Q: What does DFT (r2SCAN) give for ZrRuIrAl (space group F-43m, cubic)?
A: The lowest zone-center optical phonon frequency (negative if imaginary) is 191.0 cm^-1.

Q: What does r2SCAN+rVV10 give for Zn2MnI6 (space group P-31m, trigonal)?
A: The volume is 32.4 Å³/atom.

Task: estimate the hybrid DFT (HSE06) result for Mg6CdO7 (space group I4/mmm) (remark: doubtful: it includes the strain energy of another functional's geometry).
Answer: E_form -2.52 eV atom⁻¹

Task: estimate the DFT (PBEsol) result for Mg5NiO6 (space group C2/m, monoclinic).
Answer: Hill shear modulus 119.7 GPa, Young's modulus (Voigt–Reuss–Hill average) 289.6 GPa, maximum atom-resolved spin moment 1.550 μ_B, νH 0.210, longitudinal acoustic velocity (polycrystalline average) 8.881 km s⁻¹ and isotropic aggregate VS 5.382 km s⁻¹

Q: What does hybrid DFT (HSE06) give for Pd2CuAl3 (space group P4/mmm, tetragonal)?
A: The density of electronic states g(E) within roughly 0.2 eV on either side of the Fermi level is 0.220 states/eV per atom.

Task: estimate the optB88-vdW result for SnSTe (space group P-3m1).
Answer: density of electronic states g(E) within roughly 0.2 eV on either side of the Fermi level 0.372 states/eV per atom

Q: What does PET-OMat-S (machine-learned potential) give for Mg6LaHf (space group P4/mmm, tetragonal)?
A: The bulk elastic modulus is 40 GPa.

Task: estimate the WC result for WAl3 (space group Pm-3m, cubic).
Answer: density of electronic states g(E) within roughly 0.2 eV on either side of the Fermi level 0.767 states/eV per atom and mean Fermi speed 4.122 10⁵ m/s

Q: What does DFT (PBEsol) give for HfTiCSb (space group P-6m2, hexagonal) (fixed HfZrCSb cell)?
A: The density of electronic states g(E) within roughly 0.2 eV on either side of the Fermi level is 0.628 states/eV per atom.

Task: estimate the PET-OMAD-S (machine-learned potential) result for Ta2NbSi2 (space group P4/mbm, tetragonal).
Answer: lowest zone-center optical phonon frequency (negative if imaginary) 82.88 cm^-1

Q: What does r2SCAN+SOC give for Na2SrPbCl6 (space group R3, rhombohedral) (remark: doubtful)?
A: The orientationally averaged effective hole mass (harmonic average) is 9.162 m0.

Q: What does hybrid DFT (HSE06) give for CoAg2Cu (space group P4/mmm, tetragonal)?
A: The calculated bandgap energy is 0.00 eV.

Q: What does DFT (r2SCAN) give for Nb5In (space group P-62m, hexagonal)?
A: The density of electronic states g(E) within roughly 0.2 eV on either side of the Fermi level is 1.273 states/eV per atom, the isotropically averaged Drude plasma energy is 3.896 eV, the Drude ħω_p (ab-plane component) is 3.909 eV, the free-carrier plasma energy in the c direction is 3.868 eV, the (ρλ)_avg over directions is 9.948 10⁻¹⁶ Ω m² and the basal-plane ρλ is 10.63 10⁻¹⁶ Ω m².

Q: What does DFT (r2SCAN) give for LuZn3InO6 (space group R3m, rhombohedral) (remark: without LO-TO splitting)?
A: The maximum zone-center phonon frequency (no LO-TO splitting) is 718 cm^-1.

Q: What does DFT (r2SCAN) give for BaGaTaO5 (space group C2/c, monoclinic)?
A: The effective mass of electrons is 0.72 m0.

Task: estimate the DFT (PBEsol) result for InGa5Sb6 (space group R3, rhombohedral) (+2% biaxial strain in (0001), no Poisson relaxation).
Answer: calculated bandgap energy 0.00 eV

Task: estimate the DFT (r2SCAN) result for NaH3N3C3O3Cl (space group R3m, rhombohedral) (-2.25% biaxial strain in (0001), no Poisson relaxation).
Answer: ε(0) 4.0

Task: estimate the HISS result for RuPt (space group P4/mmm, tetragonal) (fixed FePt cell) (remark: without LO-TO splitting).
Answer: maximum zone-center phonon frequency (no LO-TO splitting) 186 cm^-1

Q: What does OFR2 give for Sc4BiSb3Se4 (space group I4mm, tetragonal)?
A: The E_form is -1.15 eV atom⁻¹.

Q: What does BEEF-vdW give for TiCu3 (space group Pm-3m) (remark: without LO-TO splitting)?
A: The maximum zone-center phonon frequency (no LO-TO splitting) is 221 cm^-1.

Q: What does vdW-DF2 give for La2GaSi3 (space group C2)?
A: The volume is 24.2 Å³/atom.

Q: What does DFT (r2SCAN) give for TiNb2 (space group Cmmm)?
A: The volume is 17.7 Å³/atom.

Task: estimate the r2SCAN+rVV10 result for Ru4Cu3NiP4 (space group P-43m) (remark: doubtful).
Answer: density of electronic states g(E) within roughly 0.4 eV on either side of the Fermi level 0.394 states/eV per atom

Q: What does DFT (PBEsol) give for Cd4Hg2STe5 (space group P3m1, trigonal) (+2% biaxial strain in (0001), no Poisson relaxation)?
A: The energy relative to the unstrained structure is 7.621 meV per atom and the direction-averaged in-plane stress σip (positive for tension) is 1.788 GPa.